Simulation summary

(2×1)-reconstructed Si(100) surface with one Si–NH<sub>2</sub> and one Si–H per dimer, all Si–NH<sub>2</sub> on the same side of the row, Hf atom (bonded to 4 Cl, and to 2 N of the surface) of intact adsorbed HfCl4, surface concentration Γ = 0.85 nm⁻² by HSE06 ΔSCF on r²SCAN+rVV10 geometries (remark: its lab check passed, but had no case like this; its calibration, in a metal, may not carry over; less sure, as electrons probably drifted into a level that the hole pulls down; less sure for a transition metal in a compound) → Hf 4f7/2 core-level binding energy (CLBE, from the surface's pre-adsorption vacuum level, aligned to one measured peak) 21.21 eV
isolated Nb atom on defective free-standing ML 1T-PtS<sub>2</sub> (one V_S, upper S sublayer), deposited from above, final relaxed position, 47 atoms in the periodic sheet by r²SCAN+rVV10 → E<sub>HOMO</sub> − E<sub>vac</sub> (atom side) -5.65 eV, lowest unoccupied eigenvalue aligned to the electrostatic vacuum potential on the atom's side -4.53 eV
amorphous In-Ga-Zn oxide (In:Ga:Zn = 10:1:1), 14 O atoms (those within 4 Å of the defect) at an O vacancy (charge 0; the missing O was bonded to 2 In and 1 Ga; nearest metals In at 1.7 Å, In at 1.8 Å, Ga at 2.2 Å, In at 3.6 Å and Zn at 3.8 Å) by r2SCAN meta-GGA (remark: not checked against measurements; a learned potential made the glass; it may ionize in a larger cell) → average initial-state O 1s core-level binding energy shift relative to the same atoms in the defect-free structure -0.02 eV
β-Si3N4 (space group P63/m), Bi on Si's site, net spin 0 μB at charge +1 and 1 μB at charge 0 by HISS (remark: one charge is never the lowest (negative U); this method missed its lab check) → E(1+/0) - E<sub>VBM</sub> 2.75 eV, E<sub>CBM</sub> - E(1+/0) 3.88 eV